First-principles data

W2MoSi6 (space group C2/m) was studied in GGA-PBEsol, where its minimum interatomic distance equals 2.584 Å.